Calculated properties

Sc4ZrRu [P4/mmm, tetragonal] by r2SCAN (remark: metallic, and in good metals electrons carry most of the heat) => ratio of bulk to shear moduli (K/G) 1.99, P-wave velocity VP 5.16 km/s, shear wave velocity 2.83 km/s, mean sound velocity vm 3.15 km/s, θD 335 K, minimum lattice contribution to the thermal conductivity 0.76 W m-1 K-1
Sr4Ca5 [I4/mmm, tetragonal] by r2SCAN => average Bader volume per Sr atom 38.2 Å^3, average Bader volume per Ca atom 57.4 Å^3